Computed values

* gas-phase oxidative addition RhCp + CH3CH2I → Rh(C2H5)CpI: PW6B95-D3(BJ)//ωB97X-D3(BJ) (remark: the same calculation in ωB97M-V missed its lab check on activation energies; backside and radical paths weren't searched) ΔH‡(298 K) relative to separated reactants on the triplet surface -56.2 kJ mol⁻¹